formula	space group	case	functional	result	observed
Eu₂Pt	Pa3̄	-	GGA-PBE	computed bandgap 0.00 eV	-
Rb₂TlLu(PO₄)₂	P3̄m1	-	r²SCAN	V/N 15.9 Å³/atom	-
CaUMoO₆	P1̄	-	r2SCAN+U	V/N 12.9 Å³/atom	-
LiMnSi₂O₆	C2/c	-	r2SCAN+U	V/N 10.3 Å³/atom	-
Gd₂MgPd₂	P4/mbm	-	GGA-PBE	V/N 23.1 Å³/atom	-
orthorhombic neodymium chromite	-	-	r²SCAN	formation energy -3.16 eV/atom	-
IrO(OH)	Pmn21	-	r²SCAN	mass per unit volume 11.07 g/cc; E_compound − E_competing phases 114 meV atom⁻¹; E_coh per atom 4.60 eV/atom	-
CdCr(BF₄)₂	P1̄	-	r2SCAN+rVV10	largest atomic magnetic moment 2.85 μB; saturation magnetization 0.00 T; min(E_non-FM) − EFM -178.3 meV per magnetic atom	-
RbGd₂F₇	R3̄m	-	GGA-PBE	largest atomic magnetic moment 6.78 μB; saturation magnetization 0.00 T; min(E_non-FM) − EFM 0.0 meV per magnetic atom	-
dichlorine heptoxide (Cl₂O₇)	C2/c	-	r2SCAN+D4	mass per unit volume 2.41 g/cc; E_compound − E_competing phases 246 meV atom⁻¹	-
MgFeGa₂	Pnma	-	r²SCAN	largest atomic magnetic moment 1.99 μB; saturation magnetization 0.00 T; magnitude of the spin polarisation P at the Fermi energy 0.0 %; min(E_non-FM) − EFM -140 meV per magnetic atom	-
LaAgPb	P63mc	-	HSE	computed bandgap 0.00 eV	-
tetragonal BaNi₂P₄	-	-	r2SCAN+rVV10	magnetization M 0.00 μB/atom	-
HfOClF	P4₂/mmc	-	r²SCAN	V/N 20.4 Å³/atom	-
Li₂AgIn	F4̄3m	-	r²SCAN	magnetization M 0.00 μB/atom	-
Ta₂TeSe₃	P6₃mc	-	vdW-DF-cx	formation energy -0.69 eV/atom	-
FeSi-type rhodium silicide	-	-	r²SCAN	formation energy -0.81 eV/atom	formation enthalpy -122.17 kJ/mol
CsAsF6	P3m1	temperature: 300	PET-MAD, anharmonic (SCPH), on a structure that the potential relaxed and DFT didn't	lowest static phonon frequency in the supercell at 300 K (SCPH, machine-learned potential) 15 cm^-1; SCPH static frequency of the lowest cell-doubling phonon at 300 K with an MLIP 15 cm^-1; static ω(Γ) of the lowest optical mode, if IR-active, at T = 300 K (SCPH, MLIP) 21 cm^-1; degree of anharmonicity at 300 K with zero-point vibrations included (SCPH, ML potential) 0.30; SCPH phonon free energy at 300 K using a machine learning interatomic potential 6.0 meV atom⁻¹; temperature above which the structure is dynamically stable by SCPH with a machine-learning interatomic potential 0.0 K	-
Li₁₆Nb₂ON₈	R3̄	-	r²SCAN	formation energy -1.02 eV/atom	-
CuBe₃	R3m	-	GGA-PBE	mass per unit volume 4.29 g/cc; E_compound − E_competing phases -5 meV atom⁻¹; E_coh per atom 3.79 eV/atom; DOS(EF) 0.11 per eV per atom	-
Na2Mn3(AsO4)3	C2/c	-	r2SCAN+U	formation energy -1.86 eV/atom	-
Hg₄O₂BrF	P1̄	-	r2SCAN+D4	mass per unit volume 9.71 g/cc; E_compound − E_competing phases 35 meV atom⁻¹	-
Y₂CuAs₂	P6₃/mmc	-	r²SCAN	formation energy -1.35 eV/atom	-
tetragonal silicon disulfide	-	-	HSE06+D3	magnetization M 0.00 μB/atom	-